PBE0-D3(BJ)//ωB97X-D3(BJ) run on gaseous CuBr2, name: copper dibromide (remark: the double hybrid and the other functionals disagree) finished: adiabatic electron affinity = 3.92 eV
B2GP-PLYP-D3(BJ)//ωB97X-D3(BJ) run on gaseous MoCp(CO)2, name: dicarbonyl(cyclopentadienyl)molybdenum (remark: this method's mean absolute error is over its lab check's limit) finished: adiabatic electron affinity = 1.86 eV
PBE0-D3(BJ)//ωB97X-D3(BJ) run on gaseous Ga(OH)(Me-amd)2, name: bis(N,N'-dimethylacetamidinato)(hydroxo)gallium (remark: not checked against measurements; the ion is at best metastable; a dipole-bound anion wouldn't show in this basis) finished: adiabatic electron affinity (the anion is rearranged) = -0.13 eV
ωB97M-V//ωB97X-D3(BJ) run on gaseous ZrPh(OMe)2, name: dimethoxo(phenyl)zirconium (remark: not checked against measurements; a ground state's spin is unsure) finished: adiabatic electron affinity = 0.42 eV
ωB97M-V//ωB97X-D3(BJ) run on gaseous VCl3(NHMe), name: trichloro(methylamido)vanadium (remark: not checked against measurements; unsure, as CCSD(T) disagrees) finished: adiabatic electron affinity = 3.19 eV
ωB97M-V//ωB97X-D3(BJ) run on gaseous Ni(CO)3(CNMe), name: tricarbonyl(methyl isocyanide)nickel (remark: not checked against measurements; the double hybrid and the other functionals disagree) finished: adiabatic electron affinity (the anion is in loosely held pieces) = 0.20 eV
ωB97M-V//ωB97X-D3(BJ) run on gaseous Co(CO)2(thf), name: dicarbonyl(tetrahydrofuran)cobalt (remark: not checked against measurements; a ground state's spin is unsure) finished: adiabatic electron affinity (the anion is in loosely held pieces) = 0.26 eV
ωB97M-V//ωB97X-D3(BJ) run on gaseous Hf(NHtBu)(OMe)2, name: (tert-butylamido)dimethoxohafnium (remark: not checked against measurements) finished: adiabatic electron affinity = 0.28 eV
r2SCAN-D4//ωB97X-D3(BJ) run on gaseous Hf(CF3)(NMe2)3, name: tris(dimethylamido)(trifluoromethyl)hafnium (remark: not checked against measurements; the ion is at best metastable; a dipole-bound anion wouldn't show in this basis) finished: adiabatic electron affinity = -0.12 eV
ωB97M-V//ωB97X-D3(BJ) run on gaseous WOCl4(py), name: tetrachlorooxo(pyridine)tungsten (remark: not checked against measurements; far from the other functionals) finished: adiabatic electron affinity = 3.42 eV
r2SCAN-D4//ωB97X-D3(BJ) run on gaseous TaOCl, name: chlorooxotantalum (remark: not checked against measurements; a ground state's spin is unsure; lacks the spin-orbit correction; lacks much of the ion's spin-orbit lowering) finished: adiabatic electron affinity = 1.65 eV
PBE0-D3(BJ)//ωB97X-D3(BJ) run on gaseous Hf(GeH3)(NMe2)3, name: tris(dimethylamido)(germyl)hafnium (remark: not checked against measurements; the ion is at best metastable; a dipole-bound anion wouldn't show in this basis) finished: adiabatic electron affinity = -0.14 eV
ωB97M-V//ωB97X-D3(BJ) run on gaseous SbH(tBu)2, name: bis(tert-butyl)hydridoantimony (remark: not checked against measurements; the ion is at best metastable) finished: adiabatic electron affinity = -0.42 eV, anion vertical detachment energy = 0.58 eV
CCSD(T)//ωB97X-D3(BJ) run on gaseous TiCp(OH)2, name: (cyclopentadienyl)dihydroxotitanium (remark: not checked against measurements; a ground state's spin is unsure) finished: adiabatic electron affinity = -0.09 eV, anion vertical detachment energy = 0.55 eV
ωB97M-V//ωB97X-D3(BJ) run on gaseous Ti(O)H2, name: dihydridooxotitanium finished: adiabatic electron affinity = 1.80 eV
CCSD(T)//ωB97X-D3(BJ) run on gaseous ZrCpBr2, name: dibromo(cyclopentadienyl)zirconium (remark: not checked against measurements; a ground state's spin is unsure) finished: adiabatic electron affinity = 1.09 eV, anion vertical detachment energy = 1.26 eV